formula; system; method; refractive index at 589 nm with excitons; experiment
akimotoite (MgSiO3); +6.75% shear strain between [11-20] and [0001]; HSE06+BSE; 1.790; unstrained MgSiO3 (clinoenstatite): refractive index 1.66 (at 589 nm, single listed index)